DFT results

| Compound | Space group | System | Functional | Remark | Result |
|---|---|---|---|---|---|
| m-HfO2 | - | Fe_i | HSE06 | a lower state may be missing; less sure for a partly filled d or f shell; a charge may not be stable; the host's gap may be too narrow; this method missed its lab check | transition level above valence band (-1/-2) 5.67 eV; transition level below conduction band (-1/-2) 0.01 eV |
| a shorted capacitor of polar (Pca21) Hf0.5Zr0.5O2 (001) between Mo(110) electrodes | - | 8 cation planes thick, ordered alloy, bcc Mo strained to fit the film, abrupt single-domain model, polarization counted from cubic fluorite, with W in place of all the outermost cations and 1 O added for each outermost cation at its top interface, polarized away from the top interface | LDA on r2SCAN+rVV10 geometries | the same calculation in HSE06 missed its lab check; the film became distorted at an interface | electron barrier (interface that the polarization points away from) 1.89 eV; electron barrier (interface that the polarization points toward) 1.17 eV; hole barrier (interface that the polarization points away from) 2.12 eV; hole barrier (interface that the polarization points toward) 2.84 eV |
| AlMe3 adsorbed on chlorinated rutile TiO2(110), with 2.6 terminal Cl and 2.6 bridging Cl per nm² | - | molecular adsorption, coverage 0.87 nm⁻² | RPBE-D3//r2SCAN+rVV10 | not checked against measurements; depends on the slab's thickness; at best metastable, as a reacted form is lower in r2SCAN+rVV10 | adsorption energy (against half a free Al2Me6 molecule) -0.58 eV |
| a-InGaZnO4 model prepared by cooling at 270 K/ps | - | O atom (bonded to 1 In, 1 Ga and 2 Zn; 3.61 Å from the defect) at interstitial H (charge +1; as a hydroxyl; nearest metals Ga at 2.5 Å, Ga at 2.6 Å, Ga at 2.7 Å, In at 2.8 Å and Zn at 2.8 Å) | r²SCAN | not checked against measurements; a learned potential made the glass; without the cell's charged background, about 0.2 eV higher per unit of positive charge; with the core hole its sign may differ | initial-state O 1s binding-energy shift (relative to its element's mean in the defect-free film) 0.34 eV; initial-state O 1s binding-energy shift (relative to the same atom without the defect) 0.25 eV |
| gas-phase negative ion formation via e⁻ + SnBrI → SnBr + I⁻ | - | - | ωB97M-V//ωB97X-D3(BJ) | not checked against measurements | thermochemical threshold energy at 0 K -0.37 eV |
| 4H-SiC(11-20) surface with all other sites capped by H | - | band of the Si-H stretch of SiH bonded to three C (mixed with the Si-H stretch of SiH3 bonded to C; the lower in wavenumber of 2 such; 2 modes per cell) at the reacting site after the step SiH4(g) → SiH3* + H* (at two bonded surface atoms (bare Si and bare C)), cell covering 1.1 square nanometres | PBEsol | the product may have lower forms | harmonic wavenumber (intensity-weighted mean) 2086 cm-1 |
| elementary step Si2Cl6* + * → SiCl2SiCl3* + Cl* on CoSi2(111) with Si termination | - | - | optB88-vdW//rev-vdW-DF2 | not checked against measurements | reaction energy (each species adsorbed separately) -0.78 eV |
| Ge dangling bond backed by two O and one Ge near the GeO2/Ge(001) interface (model 2) | - | 1.1 Å into the amorphous GeO2 from interface 1, total charge 0, reaction: Ge• + H2 → Ge-H + H | HSE06 | one path at one site in one model; not checked against measurements | energy of the initial state relative to the neutral dangling bond alone and H2 in the gas 0.15 eV; energy of the transition state relative to the neutral dangling bond alone and H2 in the gas 1.41 eV; reaction energy from separated reactants to separated products 1.30 eV |
| Mo | Im-3m | isolated 0.63 nm thick (100) slab, slab of 4 atomic layers, ordered Cl adlayer (10.1 atoms/nm²) on the top surface | RPBE on rescaled r2SCAN geometries | not checked against measurements; the adsorbed atoms are so close that they probably repel and overlap | adsorption energy per Cl atom (against ½ Cl2, negative if bound, without zero-point energy) -2.34 eV |
| (0001) surface of α-quartz (SiO2) with 9.7 geminal silanol groups per nm² | - | N atom (in C12H31N4W; bonded to H, 2 C and W; donating an H bond to O) of reacted W(NtBu)2(NMe2)2 (turned into C12H31N4W (with H from the slab, on O)), adsorbed at a surface density of 0.70 × 10¹⁴ per cm² | PBEsol ΔSCF on r2SCAN+rVV10 geometries | not checked against measurements; other products may be lower | core-level N 1s binding-energy shift (relative to N bonded to 2 C and W in gaseous W(NtBu)2(NMe2)2) 1.74 eV |
| freestanding (100)-oriented film of rocksalt MgO (Fm-3m, 8 cation layers thick) | - | 2×2 supercell, 2 NH3 adsorbed on each surface per 35 Å² cell | r2SCAN+rVV10 | not checked against measurements | spacing between cation layers 1 and 2 (counted from the surface, mean of both faces) 2.080 Å; spacing between cation layers 2 and 3 (counted from the surface, mean of both faces) 2.099 Å; spacing between cation layers 3 and 4 (counted from the surface, mean of both faces) 2.093 Å; spacing between cation layers 4 and 5 (counted from the surface, mean of both faces) 2.096 Å |
| reaction FeI(CO)3⁺(g) → Fe(CO)3(g) + I⁺(g) | - | - | ωB97M-V//ωB97X-D3(BJ) | not checked against measurements; includes a large, rough spin-orbit shift; far from the other functionals; a ground state's spin is unsure | dissociation energy at 0 K 5.29 eV |
| gas-phase dissociative electron attachment e⁻ + In(CH2SiMe3)Cl2 → In(CH2SiMe3)Cl + Cl⁻ | - | - | r2SCAN-D4//ωB97X-D3(BJ) | not checked against measurements | thermochemical threshold energy at 0 K 0.28 eV |
| amorphous Si4O5N2 | - | reaction Si-O + HF → Si-F + H-O of one molecule with one Si-O bond, at one 1.65 Å bond picked for a low product, with the attacked Si bonded to 2 O and 2 N, and the leaving O to 2 Si at an angle of 91° to the bond | r2SCAN on r2SCAN+rVV10 geometries | the same calculation in r2SCAN+rVV10 missed its lab check on reaction energies; a learned potential made the glass; the attacked bond doesn't fully break | reaction energy (from the free gas and the empty glass, negative if favourable) -1.43 eV |
| amorphous Ga2O3 | - | Ga atom (bonded to 5 O at 1.92 to 1.99 Å), defect-free, melt-quenched sample 3 | LAK on r2SCAN geometries | such values missed their lab check; a learned potential made the glass | quadrupole coupling C_Q of ⁷¹Ga 21.0 MHz |
| two H sitting in one O vacancy of amorphous In-Ga-Zn oxide having In:Ga:Zn = 3:2:1 | - | site average, E_F at the conduction-band edge, referenced to ½O2 and ½H2 | HISS | a learned potential made the glass; not checked against measurements | formation energy (charge +2) 3.35 eV; formation energy (charge 0) 4.16 eV |
| Nd-substituted anatase TiO2 with 2 Nd on the Ti sublattice and 1 vacancy on the O sublattice per 12 f.u. | - | most favorable arrangement found, P1 symmetry, no external stress | HSE06 on r2SCAN+rVV10 geometries | not checked against measurements; the anatase cell is partly reconstructed; 4f levels left out | computed band gap 4.55 eV |
| the reaction Co(CO)3(NO)* → Co(CO)2(NO)* + CO* on Co(0001) | - | - | rev-vdW-DF2 | this method missed its lab check; it probably has a faster way to split; no saddle, as the path falls straight to the products | energy of the proposed path's top relative to the gas-phase reactant -2.69 eV |
| amorphous Al2O3 with 7.2×10¹⁴ OH/cm² | - | reaction acetone → C3H5O* + H* (as an enolate), cell footprint 1.11 nm² | r2SCAN+rVV10 | this method missed its lab check on barriers; a lower path may exist; one patch of a glass that a learned potential made; other bonds change too; the slab has a lower form | transition-state energy (relative to the separated reactants) -0.05 eV |
| NH2/NH-terminated β-Si3N4(0001) with 6.0 NH2 nm⁻² and 6.0 NH nm⁻² | - | Ta atom (in C6H20N4Ta; bonded to 4 N, and to N of the surface) of the adsorbed product of the step N-Ta(NMe2)4* + NH3 → N-Ta(NH2)(NMe2)3* + HNMe2 (earlier: Ta(NMe2)5 binds at N-H and loses NMe2 as HNMe2), adsorbed at a surface density of 0.67 × 10¹⁴ per cm² | HSE06 ΔSCF on r2SCAN+rVV10 geometries | not checked against measurements; the product may have lower forms; less sure for a transition metal in a compound | core-level Ta 4f7/2 binding-energy shift (relative to Ta bonded to 5 N in gaseous Ta(NMe2)5) -0.69 eV |
| gas-phase reaction GeBr4 + NH3 → GeBr3(NH2) + HBr | - | - | ωB97M(2)//PBE0-D3(BJ) | not checked against measurements | reaction enthalpy at 298 K 48.8 kJ/mol |
| amorphous indium-zinc oxide (1:3 In:Zn) | - | Zn atom (with a share of the trapped electrons; neighbours O at 2.01, 2.01 and 2.12 Å; nearest metal Zn at 2.44 Å; 4.29 Å from the defect) at interstitial H (charge -1; as a hydroxyl; nearest metals Zn at 2.2 Å, Zn at 2.4 Å, Zn at 2.4 Å, In at 2.6 Å and Zn at 2.7 Å) | r²SCAN | not checked against measurements; a learned potential made the glass; it may ionize in a larger cell; metals trap two of the electrons, and in HSE06 such forms are almost never as stable as charge +1; includes a lasting rearrangement of the glass; without the cell's charged background, about 0.2 eV higher per unit of positive charge; with the core hole its sign may differ | initial-state Zn 1s binding-energy shift (relative to its element's mean in the defect-free film) 0.72 eV; initial-state Zn 1s binding-energy shift (relative to the same atom without the defect) 0.88 eV |
| gaseous InCl2(NMe3) | - | name: dichloro(trimethylamine)indium | binary-encounter-Bethe (BEB) theory on Hartree-Fock orbitals with an ωB97M-V threshold | not checked against measurements | total electron-impact ionization cross section at 50 eV 18.8 Å²; total electron-impact ionization cross section at 70 eV 20.0 Å²; total electron-impact ionization cross section at 100 eV 19.5 Å²; total electron-impact ionization cross section at 200 eV 15.6 Å²; total electron-impact ionization cross section at 500 eV 9.27 Å²; total electron-impact ionization cross section at 1000 eV 5.66 Å² |
| Si(111)/Si3N4 interface structure | - | int. 2 | HSE06 | one small model of the interface; this method missed its lab check | valence band offset (VBM of Si less that of amorphous Si3N4) 1.31 eV; conduction band offset (CBM of amorphous Si3N4 less that of Si) 2.01 eV |
| tetragonal BaTiO3 | - | Y_Ti | DD-RSH-CAM | the perfect host is probably unstable at 0 K; a further charge may be stable; this method missed its lab check | highest stable charge 0.00 e; lowest stable charge -1 e |
| wurtzite-structure Al0.67Sc0.33N with 2.08% of its cation sites occupied by B | - | unstressed, disorder represented by a single Al31Sc16BN48 quasirandom cell | PBEsol | the same calculation in r2SCAN+rVV10 missed its lab check | electromechanical coupling kt² 25.1 % |
| gas-phase dissociative electron attachment e⁻ + nPrCHO → CH3CH2CH2CO⁻ + H | - | parent molecule: butanal | ωB97M-V//ωB97X-D3(BJ) | not checked against measurements | thermochemical threshold energy at 0 K 3.33 eV |
| breakup of surface-bound SiBr4 into surface-bound SiBr3 and Br fragments on (021)-oriented, Si-terminated C49 TiSi2 (crystal axes chosen so that a < c < b) | - | - | RPBE//rev-vdW-DF2 | not checked against measurements | reaction energy (each species adsorbed separately) -0.78 eV |
| baddeleyite (ZrO2) | - | (Sr_Zr + H_i) complex, charge -1, C1 symmetry, local vibrational mode: the 2nd highest of 2, a bend or wag of H across its bond to O | r²SCAN | the structure may be metastable in r2SCAN | isotope shift of the harmonic wavenumber (¹⁸O in place of ¹⁶O at an O 0.98 Å from the defect's H) -1.3 cm-1 |
| otherwise clean silicon (001)-(2×1) surface | - | reaction Cl* + H* → HCl(g) (recombinative desorption) at the two atoms of one dimer (Ge-Cl and Ge-H), cell cross-section 2.36 nm² parallel to the surface | RPBE//r2SCAN+rVV10 | not checked against measurements | reaction energy (to the separated products) 1.32 eV; reaction energy (to the adsorbed products, before desorption) 1.32 eV; desorption energy of the gaseous product 0.00 eV |
| InH⁻ + NH3 dissociation channel of gas-phase InH(NH3)⁻ (a loose complex of fragments) | - | - | ωB97M-V//ωB97X-D3(BJ) | not checked against measurements | dissociation energy at 0 K 0.16 eV |
| HfZrO4 | P-1 | In on Zr's site, an ordered alloy | DD-RSH-CAM | a further charge may be stable; this method missed its lab check | highest stable charge 3 e; lowest stable charge -1 e |